Calculated properties

- Ac2MnNiO6 (C2/m): DFT-r2SCAN mean spins with what they induce (Ni) 1.79 μB, mean spins with what they induce (Mn) 3.19 μB